DFT results

At the r²SCAN level, Na2MnSnBr6 in R3 (remark: without LO-TO splitting) shows a highest Γ-point phonon frequency of 166 cm-1.

According to HSE, MgVO3 in Cmcm has a lowest ω_opt(Γ) (< 0 if imaginary) of 100.7 cm-1.